According to r2SCAN+rVV10, polar orthorhombic (Pca21) HfO2 with Al on 6.25% of the cation sites and compensating vacancies on 1.56% of the O sites ((001) film at -1% biaxial strain, one quasi-random Hf30Al2O63 cell) has an effective coordination number of Al of 5.2, a mean bond length of Al of 1.912 Å, an effective coordination number of Hf of 6.6, a mean bond length of Hf of 2.118 Å, an effective coordination number of O of 3.3 and a mean bond length of O of 2.102 Å.
At the r2SCAN+rVV10 level, Hf0.5Zr0.5O2:Al (Pca2₁, 6.25% cation-site substitution, 1.56% of O sites vacant for charge balance) ((001) film at -1% biaxial strain, one quasi-random Hf15Zr15Al2O63 cell) shows an effective coordination number of Al of 5.1, a mean bond length of Al of 1.907 Å, an effective coordination number of Hf of 6.7, a mean bond length of Hf of 2.121 Å, an effective coordination number of Zr of 6.6 and a mean bond length of Zr of 2.129 Å.